First-principles data

According to PBEsol ΔSCF on r²SCAN+rVV10 geometries, an F atom (in FN; bonded to N) of reacted NF3 (split into FN (on Cu) and 2 × F (on Cu)) on clean (100) surface of copper (at a coverage of 0.99/nm²) (remark: its lab check passed, but had no case like this; other products may be lower) has a F 1s BE (vs. EF, one-point calibration to experiment) of 683.73 eV.
At the DD-r²SCAN level, O on As's site next to Sn on Ga's site in zinc-blende GaAs in F-43m (in its lowest form at each charge) (remark: the pair may not be bound) shows a defect relaxation volume in charge state +2 at EF = E_VBM of 0.4 Å^3, a relaxation volume of the defect with charge +2, electron chemical potential at the CBM of 36.7 Å^3, a biaxial strain coefficient of the defect formation energy ((001) plane, tensile positive), lowest value over all orientations, charge state +2, Fermi energy at the valence-band edge of -5 meV/%, a maximum dE_f/dε over defect orientations for biaxial tensile strain in the (001) plane, q = +2, EF at the VBM of 3 meV/%, a strain derivative of the defect formation energy for uniaxial stress along [110] (tensile strain positive), charge state +2, EF at the VBM, minimum over defect orientations of -37 meV/% and a max. dE_f/dε over orientations (uniaxial stress ∥ [110], tensile ε > 0, q = +2, EF = E_VBM) of 38 meV/%.